Simulation summary

With r²SCAN, we obtain for the (201) facet of Fe<sub>2</sub>Ga [P4/mmm] a surface energy of 1.98 J/m².
With RPBE, we obtain for W2MoAu2Si5 [Pmmn] (compare: mixture) a volume in RPBE of 15.05 Å³ per atom and a formation energy in RPBE of -0.241 eV per atom.
With r²SCAN, we obtain for Ba<sub>2</sub>HfZrN<sub>4</sub> [Pmma] a shear modulus of 44 GPa and a Young's modulus of 116 GPa.
With r²SCAN, we obtain for Ti<sub>3</sub>VC<sub>3</sub>N [Pm-3m] a density of 5.28 g/cm³, an energy above competing phases of 25 meV/atom, a cohesive energy of 6.92 eV/atom and a states at Fermi level of 0.35 per eV per atom.